Computed values

Task: estimate the r2SCAN+rVV10 result for free-standing monolayer h-BN with a four-atom hole (one N and its three neighbours) whose 6 rim atoms each carry one H, plus one adsorbed Pb atom (initial adsorption site, periodic layer of 74 atoms per supercell).
Answer: HOMO level, with the atom-side vacuum level as zero -4.01 eV and lowest unoccupied eigenvalue aligned to the electrostatic vacuum potential on the atom's side -2.46 eV

Q: What does LAK on r2SCAN geometries give for an In atom (bonded to 5 O; 2.68 Å from the defect) at interstitial H (charge +1; as a hydroxyl; nearest metals Zn at 2.3 Å, Ga at 2.5 Å, Zn at 2.5 Å, In at 2.7 Å and Ga at 2.9 Å) in a-In–Ga–Zn–O with cation ratio In:Ga:Zn = 2:1:2 (remark: such values missed their lab check, which had only other elements; a learned potential made the glass)?
A: The ¹¹⁵In quadrupolar coupling constant C_Q is -156 MHz.

Q: What does harmonic transition-state theory on r2SCAN+rVV10//rev-vdW-DF2 give for H elimination from adsorbed Si3H8 to adsorbed SiH3SiH2SiH2 on Si-terminated RhSi(011) (MnP-type, lattice axes b < a < c) carrying 10.1 F/nm² (slab area 1.58 × 10⁻¹⁴ cm² per cell) (remark: the same calculation in rev-vdW-DF2 missed its lab check on clean surfaces' barriers; the surface itself rearranges; the layer rearranges into a lower form than its reference; the layer has a lower arrangement that the search missed; counts from the reactant's rearranged layer; may include a further rebuilding of the surface; a lower path, on which other bonds change too, may exist; the barrier may be too low, as DFT didn't follow the whole path; DFT didn't follow the whole path)?
A: The base-10 logarithm of the forward reaction rate constant in s⁻¹ at 200 °C is 11.1, the base-10 logarithm of the forward reaction rate constant in s⁻¹ at 300 °C is 11.4 and the base-10 logarithm of the forward reaction rate constant in s⁻¹ at 400 °C is 11.6.

Q: What does DFT (r2SCAN) give for diffusion of Ge along the fcc Rh Σ5 (310)[001] symmetric tilt GB (remark: this method missed its lab check; may depend on the cell's width)?
A: The Q ∥ [001] (incl. any defect formation) is 1.83 eV, the Q ∥ [1-30] (incl. any defect formation) is 1.77 eV, the activation energy difference relative to bulk diffusion, along the easiest direction is -1.31 eV and the lowest grain-boundary diffusion activation energy relative to bulk, including the segregation energy is -1.92 eV.